With r2SCAN meta-GGA, we obtain for Ba2Sn3O8 in C2/m an electron effective mass of 0.38 m0.